HSE06 + SOC predicts that holes in LaTaS4 [I41/amd] has a Seebeck coefficient at 300 K (doping 1e+18 per cm³) of 607 μV/K, a Seebeck coefficient at 300 K (doping 1e+19 per cm³) of 409 μV/K, a Seebeck coefficient at 300 K (doping 1e+20 per cm³) of 220 μV/K and a Seebeck coefficient at 300 K (doping 1e+21 per cm³) of 72 μV/K.

HSE06 + SOC predicts that holes in cubic Cs2SiF6 [Fm-3m] (remark: The holes are so heavy that they may hop rather than move in bands, which the calculation assumes) has a Seebeck coefficient at 300 K (doping 1e+18 per cm³) of 878 μV/K, a Seebeck coefficient at 300 K (doping 1e+19 per cm³) of 680 μV/K, a Seebeck coefficient at 300 K (doping 1e+20 per cm³) of 482 μV/K and a Seebeck coefficient at 300 K (doping 1e+21 per cm³) of 282 μV/K.

r2SCAN + SOC predicts that holes in orthorhombic AlNaF4 [Cmcm] has a Seebeck coefficient at 300 K (doping 1e+18 per cm³) of 752 μV/K, a Seebeck coefficient at 300 K (doping 1e+19 per cm³) of 554 μV/K, a Seebeck coefficient at 300 K (doping 1e+20 per cm³) of 356 μV/K and a Seebeck coefficient at 300 K (doping 1e+21 per cm³) of 160 μV/K.

r2SCAN + SOC gives holes in tetragonal WO3 [P4/ncc] (remark: The undoped crystal's own electrons and holes change the coefficient by 10 μV/K or more up to 10¹⁸ per cm³ at 900 K, and the second set's often at heavier doping and lower temperature too. Those values hang on the gap, and on giving electrons and holes the same relaxation time. r2SCAN usually makes a gap too narrow. HSE06 gives these bands a gap of 2.33 eV) a Seebeck coefficient at 300 K (doping 1e+18 per cm³) of 795 μV/K, a Seebeck coefficient at 300 K (doping 1e+19 per cm³) of 596 μV/K, a Seebeck coefficient at 300 K (doping 1e+20 per cm³) of 399 μV/K and a Seebeck coefficient at 300 K (doping 1e+21 per cm³) of 207 μV/K.

r2SCAN + SOC gives holes in Ba4MgSi2N6 [Fddd] a Seebeck coefficient at 300 K (doping 1e+18 per cm³) of 712 μV/K, a Seebeck coefficient at 300 K (doping 1e+19 per cm³) of 514 μV/K, a Seebeck coefficient at 300 K (doping 1e+20 per cm³) of 318 μV/K and a Seebeck coefficient at 300 K (doping 1e+21 per cm³) of 128 μV/K.

r2SCAN + SOC predicts that conduction-band electrons in rhombohedral Sr3As2O8 [R-3m] has a Seebeck coefficient at 300 K (doping 1e+18 per cm³) of -384 μV/K, a Seebeck coefficient at 300 K (doping 1e+19 per cm³) of -195 μV/K and a Seebeck coefficient at 300 K (doping 1e+20 per cm³) of -59 μV/K.

r2SCAN + SOC predicts that holes in triclinic NaP15 [P-1] has a Seebeck coefficient at 300 K (doping 1e+18 per cm³) of 671 μV/K, a Seebeck coefficient at 300 K (doping 1e+19 per cm³) of 472 μV/K, a Seebeck coefficient at 300 K (doping 1e+20 per cm³) of 275 μV/K and a Seebeck coefficient at 300 K (doping 1e+21 per cm³) of 81 μV/K.

r2SCAN + SOC predicts that holes in tetragonal ordered BeTe0.75Se0.25 [P-4m2] has a Seebeck coefficient at 300 K (doping 1e+18 per cm³) of 386 μV/K, a Seebeck coefficient at 300 K (doping 1e+19 per cm³) of 209 μV/K, a Seebeck coefficient at 300 K (doping 1e+20 per cm³) of 98 μV/K and a Seebeck coefficient at 300 K (doping 1e+21 per cm³) of 22 μV/K.

r2SCAN + SOC gives conduction-band electrons in monoclinic CaSeO4·2H2O [C2/c] a Seebeck coefficient at 300 K (doping 1e+18 per cm³) of -435 μV/K, a Seebeck coefficient at 300 K (doping 1e+19 per cm³) of -242 μV/K, a Seebeck coefficient at 300 K (doping 1e+20 per cm³) of -86 μV/K and a Seebeck coefficient at 300 K (doping 1e+21 per cm³) of -20 μV/K.

r2SCAN + SOC gives conduction-band electrons in tetragonal TaAgO3 [P4/mbm] a Seebeck coefficient at 300 K (doping 1e+18 per cm³) of -564 μV/K, a Seebeck coefficient at 300 K (doping 1e+19 per cm³) of -367 μV/K, a Seebeck coefficient at 300 K (doping 1e+20 per cm³) of -187 μV/K and a Seebeck coefficient at 300 K (doping 1e+21 per cm³) of -59 μV/K.

r2SCAN + SOC gives conduction-band electrons in orthorhombic NaAl(CO3)(OH)2 [Imma] a Seebeck coefficient at 300 K (doping 1e+18 per cm³) of -420 μV/K, a Seebeck coefficient at 300 K (doping 1e+19 per cm³) of -228 μV/K, a Seebeck coefficient at 300 K (doping 1e+20 per cm³) of -81 μV/K and a Seebeck coefficient at 300 K (doping 1e+21 per cm³) of -37 μV/K.

HSE06 + SOC gives conduction-band electrons in monoclinic VP2 [C2/m] a Seebeck coefficient at 300 K (doping 1e+18 per cm³) of -5 μV/K, a Seebeck coefficient at 300 K (doping 1e+19 per cm³) of -6 μV/K, a Seebeck coefficient at 300 K (doping 1e+20 per cm³) of -18 μV/K and a Seebeck coefficient at 300 K (doping 1e+21 per cm³) of -26 μV/K.